Computed values

| Crystal | System | Method | Remark | Removal energy of the most easily removed site found, with surface species providing any ligands [eV] |
|---|---|---|---|---|
| F-substituted hydroxylated MgO(111) (13.1 bridging OH/nm² before substitution, 6.6 OH/nm² replaced) | removal of one surface atom as MgF2(g), surface unit cell of 0.92 nm² | RPBE//r²SCAN+rVV10 | not checked against measurements; an upper bound | 5.12 |
| TiN (100) surface, bare before adsorption, with 11.2 × 10¹⁴ I atoms/cm² adsorbed | removal of one surface atom as TiI4(g), surface unit cell of 0.71 nm² | RPBE//r²SCAN+rVV10 | not checked against measurements; a rebuilt layer, which a real surface needn't reach; an upper bound | -1.96 |